- orthorhombic (Pca2_1) Hf$_{0.5}$Zr$_{0.5}$O$_2$(001) ferroelectric capacitor with W(110) electrodes at zero bias, abrupt-interface single-domain slab with 8 cation planes, ordered cation arrangement, film lattice imposed in plane on bcc W, zero of polarization at cubic fluorite, 1/2 N inserted at the top interface per topmost cation, P toward the bottom electrode: PBEsol on r²SCAN+rVV10 geometries (remark: not checked against measurements; includes any change in the interface's reconstruction) uncorrected reaction energy for N uptake by the stoichiometric interface from N$_2$ at 0 K -2.10 eV per N added
- (0001)-oriented wurtzite Al$_{0.67}$Sc$_{0.33}$N between short-circuited titanium-terminated TiN(111) electrodes, 8 cation planes thick, ordered alloy with zigzag chains of the rarer cation, rock-salt TiN strained to fit the film, abrupt single-domain model, with 2/3 N added for each outermost cation at its top interface, polarized away from the top interface: r²SCAN+rVV10 (remark: not checked against measurements; the electrode is strained by up to 5.6%; an electrode reconstructed; includes any change in the interface's reconstruction) uncorrected reaction energy for N uptake by the stoichiometric interface from N$_2$ at 0 K -1.37 eV per N added
- short-circuited metal-insulator-metal stack (metal: Al(111), insulator: wurtzite Al$_{0.67}$Sc$_{0.33}$N(0001)), 8 cation planes thick, ordered alloy with zigzag chains of the rarer cation, fcc Al strained to fit the film, abrupt single-domain model, with 2/3 N added for each outermost cation at its top interface, polarized toward the top interface: PBEsol on r²SCAN+rVV10 geometries (remark: not checked against measurements; an electrode reconstructed; an electrode reconstructed in the reference capacitor; includes any change in the interface's reconstruction) uncorrected reaction energy for N uptake by the stoichiometric interface from N$_2$ at 0 K -2.41 eV per N added
- short-circuited metal-insulator-metal stack (metal: Pt(111), insulator: wurtzite Al$_{0.67}$Sc$_{0.33}$N(0001)), 8 cation planes thick, ordered alloy with zigzag chains of the rarer cation, fcc Pt strained to fit the film, single domain, with 1 N added for each outermost cation at its top interface, polarized toward the top interface: LDA on r²SCAN+rVV10 geometries (remark: not checked against measurements; includes any change in the interface's reconstruction) uncorrected reaction energy for N uptake by the stoichiometric interface from N$_2$ at 0 K 0.25 eV per N added
- a shorted capacitor of polar (Pca21) Hf0.5Zr0.5O2 (111) between Ru(0001) electrodes, 6 cation planes thick, ordered alloy, hcp Ru strained to fit the film, abrupt single-domain model, polarization counted from cubic fluorite, with 1/2 N added for each outermost cation at its top interface, polarized away from the top interface: LDA on r²SCAN+rVV10 geometries (remark: not checked against measurements; includes any change in the interface's reconstruction) uncorrected reaction energy for N uptake by the stoichiometric interface from N$_2$ at 0 K -0.77 eV per N added
- a shorted capacitor of polar (Pca21) Hf0.5Zr0.5O2 (001) between Mo(110) electrodes, 8 cation planes thick, ordered alloy, bcc Mo strained to fit the film, abrupt single-domain model, polarization counted from cubic fluorite, with 1/2 N added for each outermost cation at its top interface, polarized toward the top interface: RPBE on r²SCAN+rVV10 geometries (remark: not checked against measurements; includes any change in the interface's reconstruction) uncorrected reaction energy for N uptake by the stoichiometric interface from N$_2$ at 0 K -1.55 eV per N added
- a shorted capacitor of wurtzite Al0.67Sc0.33N (0001) between Mo(110) electrodes, 8 cation planes thick, ordered alloy with zigzag chains of the rarer cation, bcc Mo strained to fit the film, abrupt single-domain model, with 1 N added for each outermost cation at its top interface, polarized away from the top interface: PBEsol on r²SCAN+rVV10 geometries (remark: not checked against measurements; an electrode reconstructed; includes any change in the interface's reconstruction) uncorrected reaction energy for N uptake by the stoichiometric interface from N$_2$ at 0 K -0.71 eV per N added